Ba1 In1 Sc1 Si2 (space group Cmmm, No. 65), biaxially strained by +2.4% in the (001) plane, cell otherwise fixed
functional: DFT-PBE
remark: doubtful
E$_{strained}$ − E$_{unstrained}$: 8.912 meV atom⁻¹

Al3GaBi4 (space group P-43m)
functional: DFT-PBEsol
unit-cell edge length a: 6.351 Å
mass density: 6.396 g/cm³
nearest-neighbor distance averaged over all atoms: 2.749 Å

VReS2Se2 (space group P-6m2)
functional: DFT (LDA)
net spin moment: 0.07 μB per atom

Ga1 In2 O6 Sc1 (space group R3, No. 146), +1.8% shear, axes [11-20] and [0001]
functional: DFT-PBEsol
E$_{strained}$ − E$_{unstrained}$: 0.806 meV atom⁻¹
shear stress: 1.212 GPa